Crystal, Space group, System, Method, Remark, Result
MnFeCo6, Fm-3m, on the lattice of MnFePd6, PW91, -, electronic density of states near the Fermi level (within about 0.2 eV) 1.596 states/eV per atom; electron spin polarization in an energy window around EF -78.83 %; largest local spin magnetic moment μ_spin 3.483 Bohr magnetons
YTiO3, P63/mmc, -, PW91, doubtful: it includes the strain energy of another functional's geometry, E_form -3.31 eV/atom